Calculated properties

Calculations on MgSrCs2I2Br4 (#139) with MACE-MPA-0+D3(BJ) (machine-learned potential) yield a volume per atom of 38.9 Å³/atom.